Simulation summary

Ti3Si [Pnma, No. 62] by r²SCAN → energy of formation -0.46 eV/atom
Al3Os4Ta [P4/mmm, No. 123] by r²SCAN → energy of formation -0.55 eV/atom
Y3N2 [R-3m] by r2SCAN+rVV10 → energy of formation -1.60 eV/atom
Ta3O [C2/m, No. 12] by r²SCAN → energy of formation -0.97 eV/atom
Cd2In3Sn3O12 [R3] by r²SCAN → energy of formation -1.68 eV/atom
BeNi8Mn7 [Pm-3m, No. 221] by r²SCAN → energy of formation -0.27 eV/atom
AlBeCuSi2S7 [P6_1, No. 169] by r²SCAN → energy of formation -0.82 eV/atom
Zn8TeSe2S5 [P-4] by r²SCAN → energy of formation -0.87 eV/atom
BeKAs [Pnma, No. 62] by r²SCAN → energy of formation -0.56 eV/atom
Cr3Si [Pm-3n, No. 223], no spin by r²SCAN → energy of formation -0.15 eV/atom; vs observed: Cr3Si (Pm-3n): formation enthalpy = -30 kcal/mol, or -0.325 eV/atom (298 K)
AlRe6Zr6Si5 [P-62m, No. 189] by r²SCAN → energy of formation -0.76 eV/atom
Ta4CuNa3O12 [P4_2/nmc, No. 137] by r²SCAN → energy of formation -2.73 eV/atom